RPBE ΔSCF on r2SCAN+rVV10 geometries run on Ir(111), with a quarter layer of O in fcc hollows (2×2), surface Ir atom (bonded to 9 Ir, and to N of the adsorbate; 1.2 Å below the adsorbate-free surface's top heavy atom) beside reacted pyridine (split into C5H4N (on Ir and O) and H (on Ir)), coverage 0.98 per nm² (remark: its lab check passed, but had no case like this; other products may be lower) finished: BE(Ir 4f7/2) relative to the Fermi edge with single-line experimental calibration = 60.59 eV, Ir 4f7/2 BE shift from the substrate signal = -0.22 eV